First-principles data

## orthorhombic BiInAg (Immm)
r2SCAN+rVV10 results
absorptive part of the interband relative permittivity at 0.5 eV: 78
absorptive part of the interband relative permittivity at 0.75 eV: 70
absorptive part of the interband relative permittivity at 1 eV: 51
absorptive part of the interband relative permittivity at 1.25 eV: 46
absorptive part of the interband relative permittivity at 1.5 eV: 42
absorptive part of the interband relative permittivity at 2 eV: 24

## tetragonal AlRuSc (I4mm)
DFT-r2SCAN results
absorptive part of the interband relative permittivity at 0.5 eV: 1.8
absorptive part of the interband relative permittivity at 0.75 eV: 11
absorptive part of the interband relative permittivity at 1 eV: 24
absorptive part of the interband relative permittivity at 1.25 eV: 35
absorptive part of the interband relative permittivity at 1.5 eV: 29
absorptive part of the interband relative permittivity at 2 eV: 20

## monoclinic Pt2Rh6Ta (C2/m)
DFT-r2SCAN results
absorptive part of the interband relative permittivity at 3 eV: 21
absorptive part of the interband relative permittivity at 5 eV: 6.7

## Y3HfIr4 (P4/mmm)
DFT-r2SCAN results
absorptive part of the interband relative permittivity at 0.5 eV: 107
absorptive part of the interband relative permittivity at 0.75 eV: 58
absorptive part of the interband relative permittivity at 1 eV: 41
absorptive part of the interband relative permittivity at 1.25 eV: 28
absorptive part of the interband relative permittivity at 1.5 eV: 20
absorptive part of the interband relative permittivity at 2 eV: 12

## tetragonal AgCo2Ti2 (P4/mbm)
DFT-r2SCAN results
absorptive part of the interband relative permittivity at 0.5 eV: 83
absorptive part of the interband relative permittivity at 0.75 eV: 55
absorptive part of the interband relative permittivity at 1 eV: 36
absorptive part of the interband relative permittivity at 1.25 eV: 30
absorptive part of the interband relative permittivity at 1.5 eV: 29
absorptive part of the interband relative permittivity at 2 eV: 23

## Chevrel phase Mo6InSe8
DFT-r2SCAN results
absorptive part of the interband relative permittivity at 3 eV: 14
absorptive part of the interband relative permittivity at 5 eV: 12

## VW6Mo5 (Immm)
DFT-r2SCAN results
absorptive part of the interband relative permittivity at 0.5 eV: 29
absorptive part of the interband relative permittivity at 0.75 eV: 28
absorptive part of the interband relative permittivity at 1 eV: 30
absorptive part of the interband relative permittivity at 1.25 eV: 31
absorptive part of the interband relative permittivity at 1.5 eV: 32
absorptive part of the interband relative permittivity at 2 eV: 24

## tetragonal Zn2Co4Mn2C (I4/mmm)
DFT-r2SCAN results
absorptive part of the interband relative permittivity at 3 eV: 14
absorptive part of the interband relative permittivity at 5 eV: 7.5

## monoclinic Sn3Ga4In2 (C2/m)
DFT-r2SCAN results
absorptive part of the interband relative permittivity at 3 eV: 7.1
absorptive part of the interband relative permittivity at 5 eV: 2.1

## tetragonal Ni9VZr2 (P4/mmm)
DFT-r2SCAN results
absorptive part of the interband relative permittivity at 3 eV: 25
absorptive part of the interband relative permittivity at 5 eV: 6.9

## Ra2YbB6O12 (R-3)
DFT-r2SCAN results
absorptive part of the interband relative permittivity at 0.5 eV: 0.13
absorptive part of the interband relative permittivity at 0.75 eV: 0.11
absorptive part of the interband relative permittivity at 1 eV: 0.20
absorptive part of the interband relative permittivity at 1.25 eV: 0.55
absorptive part of the interband relative permittivity at 1.5 eV: 1.0
absorptive part of the interband relative permittivity at 2 eV: 0.48

## rhombohedral Sn4AuCo2 (R-3m)
DFT-r2SCAN results
absorptive part of the interband relative permittivity at 3 eV: 19
absorptive part of the interband relative permittivity at 5 eV: 8.6

## orthorhombic YBa3Se4 (Cmmm)
r2SCAN+rVV10 results
absorptive part of the interband relative permittivity at 3 eV: 0.49
absorptive part of the interband relative permittivity at 5 eV: 5.1

## tetragonal Ga2AuIrBa (P4/mmm)
DFT-r2SCAN results
absorptive part of the interband relative permittivity at 0.5 eV: 1.8
absorptive part of the interband relative permittivity at 0.75 eV: 1.5
absorptive part of the interband relative permittivity at 1 eV: 1.7
absorptive part of the interband relative permittivity at 1.25 eV: 2.9
absorptive part of the interband relative permittivity at 1.5 eV: 5.7
absorptive part of the interband relative permittivity at 2 eV: 11

## orthorhombic Zn3RhBa2 (Fmmm)
DFT-r2SCAN results
absorptive part of the interband relative permittivity at 3 eV: 7.8
absorptive part of the interband relative permittivity at 5 eV: 3.2

## hexagonal SnHoLi (P63mc)
DFT-r2SCAN results
absorptive part of the interband relative permittivity at 3 eV: 10
absorptive part of the interband relative permittivity at 5 eV: 9.7